First-principles data

scandium gallium aluminum nitride (ScGaAlN₃) [I4mm] by DFT (PBEsol) → density 5.204 g/cm³, mean distance to the nearest neighbour 2.029 Å, lattice constant a 3.049 Å, lattice constant c 12.61 Å, mean distance from Ga to its 6 nearest neighbours 2.140 Å
ordered Si₀.₅Ge₀.₅O₂ [Pmma], superlattice period 2 + 2 by DFT-LDA → volume 18.5 Å³/atom
wurtzite GaP [P6₃mc] by DFT (PBE) → mean electron mass 0.18 m_e; vs measured: GaP (zincblende, F-43m): electron mass 0.35 m_e (X minimum)
Mo1 S1 Se3 W1 [P3m1], superlattice period 2 + 2 by DFT-LDA → volume 18.9 Å³/atom
Fe2TeSeS2 [Pm], 1 + 1 superlattice by DFT (PBE) (remark: doubtful: it includes the strain energy of another functional's geometry) → energy of formation -0.32 eV/atom
tin sulfide (SnS₂), nanosheet, parallel-stacked bilayer, S on top of S by PBE+D3(BJ) → electron affinity 5.23 eV
ordered InP₀.₅As₀.₅ [P-4m2] by PET-MAD-S 1.6 (machine-learned potential) → volume 27.0 Å³/atom
Nb2Mo2W2IrPt [P1], 4 + 4 superlattice by DFT-LDA → energy of formation -0.19 eV/atom
Nb2MoWS2Se6 [Pm], 2 + 2 superlattice by r2SCAN meta-GGA (remark: doubtful: it includes the strain energy of another functional's geometry) → energy of formation -0.89 eV/atom
YIrMg [Imma] by rev-vdW-DF2 (remark: doubtful: it includes the strain energy of another functional's geometry) → energy of formation -0.50 eV/atom
Co2 Fe1 Mn1 Ni2 Pt2 [Pmmm], superlattice period 2 + 2 by DFT (PBE) → mean distance from Fe to its 12 nearest neighbours 2.599 Å
cobalt nickel germanide (CoNiGe₄) [R-3m] by DFT-LDA → calculated band gap 0.00 eV